Simulation summary

Ga substituting for C in 4H-SiC (4H polytype, C(h) site, neutral charge state, 1 unpaired electron) was studied in r2SCAN + T-matrix (remark: not checked against measurements; leaves out scattering by the defect's spin or reorientation; rough, as its electronic state depends on the k-points), where its lowest resonance frequency of phonon scattering from scattering phase shifts, sharp and broad resonances alike equals 4.3 THz.
Within PBEsol (partly with r2SCAN force constants) + T-matrix, Hf on Al's site in wurtzite AlN (space group P63mc) (charge +1) (remark: not checked against measurements; the defect's scattering is probably a little low; a charged defect's resonance can depend on the cell's size) is found to have a lowest resonance frequency of phonon scattering from scattering phase shifts, sharp and broad resonances alike of 3.0 THz.
O at an interstitial site in wurtzite InN (space group No. 186) (charge state +1, 1 unpaired electron) was studied in HSE06 (partly with r2SCAN force constants) + T-matrix (remark: not checked against measurements; the defect's scattering is probably a little low; a charged defect's resonance can depend on the cell's size; leaves out scattering by the defect's spin or reorientation; from a small supercell, whose images affect the defect strongly; rough, as an atom is too loosely held to be harmonic), where its lowest resonance frequency of phonon scattering from scattering phase shifts, sharp and broad resonances alike equals 2.4 THz.
A vacancy on O's site in rutile GeO2 (space group P42/mnm) (neutral) was studied in r2SCAN + T-matrix (remark: not checked against measurements; a lower structure may have been missed; this charge state may not be the stable one), where its lowest resonance frequency of phonon scattering from scattering phase shifts, sharp and broad resonances alike equals 3.1 THz.
Within r2SCAN + T-matrix, Sc substituting for In in ZB InP (uncharged) (remark: not checked against measurements) is found to have a lowest resonance frequency of phonon scattering from scattering phase shifts, sharp and broad resonances alike of 2.9 THz.
Within r2SCAN + T-matrix, N substituting for Ge in zinc-blende GeSi (space group No. 216) (ordered supercell, defect charge -1, N displaced from the lattice site after relaxation) (remark: not checked against measurements; the real, disordered material conducts heat much less well; its structure depends on the supercell's size) is found to have a lowest resonance frequency of phonon scattering from scattering phase shifts, sharp and broad resonances alike of 2.0 THz.
Within HSE06 (partly with r2SCAN force constants) + T-matrix, I at a substitutional site in Si-I (charge state +1) (remark: not checked against measurements; rough, as its electronic state depends on the k-points) is found to have a lowest resonance frequency of phonon scattering from scattering phase shifts, sharp and broad resonances alike of 2.1 THz.
Within r2SCAN + T-matrix, Cd at a substitutional site in α-Ge (charge state -2) (remark: not checked against measurements) is found to have a lowest resonance frequency of phonon scattering from scattering phase shifts, sharp and broad resonances alike of 1.7 THz.
Within PBEsol (partly with r2SCAN force constants) + T-matrix, S substituting for O in β-Ga2O3 (O site of threefold coordination bonded to two octahedrally coordinated Ga, +2 charge state, S displaced off the lattice site) (remark: not checked against measurements; the defect's scattering is probably a little low; a charged defect's resonance can depend on the cell's size) is found to have a lowest resonance frequency of phonon scattering from scattering phase shifts, sharp and broad resonances alike of 2.6 THz.
Cu at an interstitial site in periclase (MgO) (charge state +2, 1 unpaired electron) was studied in PBEsol (partly with r2SCAN force constants) + T-matrix (remark: not checked against measurements; the defect's scattering is probably a little low; a charged defect's resonance can depend on the cell's size; leaves out scattering by the defect's spin or reorientation; rough, as an atom is too loosely held to be harmonic; sensitive to a small gap between the defect's levels), where its lowest resonance frequency of phonon scattering from scattering phase shifts, sharp and broad resonances alike equals 1.7 THz.
Mo on C's site in C (space group Fd-3m) (charge +1, 1 unpaired electron) was studied in r2SCAN + T-matrix (remark: not checked against measurements; leaves out scattering by the defect's spin or reorientation; rough, as its electronic state depends on the k-points), where its lowest resonance frequency of phonon scattering from scattering phase shifts, sharp and broad resonances alike equals 3.9 THz.
Sc substituting for Hf in monoclinic HfO2 (charge state -1) was studied in HSE06 (partly with r2SCAN force constants) + T-matrix (remark: not checked against measurements; the defect's scattering is probably a little low; a charged defect's resonance can depend on the cell's size; the host's anharmonic force constants fit less well than usual), where its lowest resonance frequency of phonon scattering from scattering phase shifts, sharp and broad resonances alike equals 4.3 THz.
Au substituting for In in cubic In2O3 (S6 site of the In sublattice, net charge +2) was studied in r2SCAN + T-matrix (remark: not checked against measurements; the defect's scattering is probably a little low; a charged defect's resonance can depend on the cell's size), where its lowest resonance frequency of phonon scattering from scattering phase shifts, sharp and broad resonances alike equals 3.7 THz.
Within PBEsol (partly with r2SCAN force constants) + T-matrix, H on As's site in zinc-blende AlAs (space group F-43m) (charge +2, H relaxed off the site) (remark: not checked against measurements; the defect's scattering is probably a little low; a charged defect's resonance can depend on the cell's size) is found to have a lowest resonance frequency of phonon scattering from scattering phase shifts, sharp and broad resonances alike of 4.2 THz.